Formula; Space group; Theory; Highest magnetic moment on any atom [μB]; Spontaneous magnetization [T]; Absolute spin polarisation at the Fermi level [%]; E(lowest non-FM order) − E(FM) [meV per magnetic atom]
tetragonal Sc₂FeH₂; I4/mmm, tetragonal; DFT-PBE; 1.11; 0.00; 0.0; -8